First-principles data

m-ZrO2 (P21/c) (in-plane lattice fixed to the polar phase's (111) plane at +3% biaxial strain, most stable orientation of this phase) was studied in r2SCAN+rVV10, where its crystal volume per cation-sublattice site equals 34.38 Å³ and its average biaxial film stress σf (compressive negative) equals 1.0 GPa.
the gas-phase protolysis Ni(CH2CHCH2)Cp + HCOOH → Ni(HCOO)Cp + CH3CHCH2 was studied in ωB97M-V//ωB97X-D3(BJ), where its Eckart tunneling enhancement factor at 100 °C for the highest TS of the reaction on the triplet surface equals 2.7, its Eckart tunneling enhancement factor at 200 °C for the highest TS of the reaction on the triplet surface equals 1.9, its Eckart tunneling enhancement factor at 300 °C for the highest TS of the reaction on the triplet surface equals 1.5 and its Eckart tunneling enhancement factor at 400 °C for the highest TS of the reaction on the triplet surface equals 1.4.
the protonolysis reaction MoOF4(g) + HCl(g) → MoOClF3(g) + HF(g) was studied in transition-state theory with Eckart tunneling on CCSD(T)//ωB97X-D3(BJ) (remark: the same calculation in ωB97M-V missed its lab check on rates; part of the path wasn't followed, so the barrier may be higher; its basis overbinds saddles with such heavy atoms, so the barrier is probably too low), where its log10 k_HPL at 100 °C (k in cm³/molecule/s) equals -19.6, its log10 k_HPL at 200 °C (k in cm³/molecule/s) equals -18.2, its log10 k_HPL at 300 °C (k in cm³/molecule/s) equals -17.3 and its log10 k_HPL at 400 °C (k in cm³/molecule/s) equals -16.6.
Within DFT-HSE06, w-ZnO with 4.17% Si and 4.17% compensating vacancies on the cation sublattice (no applied stress, one SQS realization with cell contents Zn44Si2O48, uniformly poled (one domain)) (remark: not checked against measurements) is found to have a piezoelectric stress constant e33 of 1.06 C/m², a piezoelectric stress constant e31 of -0.54 C/m², a piezoelectric stress constant e15 of -0.40 C/m² and an effective e31 of a clamped film of -1.02 C/m².
An O atom (of a hydroxyl; neighbours In at 2.12 Å (which has 6 O), In at 2.20 Å (5 O); H at 0.968 Å; 0.97 Å from the defect) at an O vacancy holding two H (charge +2; as one H on metal and a hydroxyl; the missing O was bonded to 3 In; nearest metals In at 1.8 Å, In at 2.3 Å, In at 2.3 Å, In at 3.2 Å and In at 3.6 Å) in amorphous In-Ga-Zn-O (In:Ga:Zn = 10:1:1) was studied in DFT-r2SCAN (remark: not checked against measurements; a learned potential made the glass; without the cell's charged background, about 0.2 eV higher per unit of positive charge; with the core hole its sign may differ), where its O 1s binding energy shift without final-state effects, relative to the O average in the defect-free film equals 0.74 eV and its initial-state O 1s core-level binding energy shift relative to the same atom in the defect-free structure equals 1.20 eV.
A Ru atom (bonded to 5 C, and to 2 N and 2 Al of the surface) of intact adsorbed RuCp2 on bare AlN(10-10) surface (at a coverage of 1.08/nm²) was studied in PBEsol ΔSCF on r2SCAN+rVV10 geometries (remark: not checked against measurements; partly dissociated, with a bond stretched by over 18%; less sure for a transition metal in a compound), where its core-level Ru 3d5/2 binding-energy shift (relative to Ru bonded to 10 C in gaseous RuCp2) equals 0.25 eV.
Within ωB97M-V/SMD//B3LYP-D4, the aqueous cleavage of the Si-N bond of Si(OSiH3)2(OH)-NHSiH3 (a cluster model of silicon oxynitride) by F⁻ (3 further explicit waters, etchant at 1 mol/L, associative path) (remark: this method missed its lab check; ωB97M-V's Si-N barriers are far below those from measured etch rates) is found to have an overall free-energy barrier ΔG‡ (25 °C, largest climb from the reactants or any earlier minimum) of 66.0 kJ mol⁻¹, a log10 of the Eyring rate constant per bond (s⁻¹) at 25 °C and 1 M etchant of 1.2 and an Eyring log(k2/M⁻¹ s⁻¹) per bond at 25 °C and infinite dilution of 1.2.
Within LAK on r2SCAN geometries, SiGe:Tl (F-43m, [Tl] = 1.5×10²¹ cm⁻³, 6.25% of the Si sublattice) (atomically ordered alloy, neutral dopants on a regular lattice, r2SCAN cell of the dopant-free crystal, SOC off) (remark: the same calculation in HSE06 missed its lab check) is found to have a calculated Eg(charged) − Eg(neutral) for the undoped host with as many holes in jellium of 0.030 eV, a m*h,opt of the undoped host at matched carrier density with jellium compensation of 0.365 m0 and a ħω_p (unscreened, undoped host with jellium background, equal hole density) of 2.35 eV.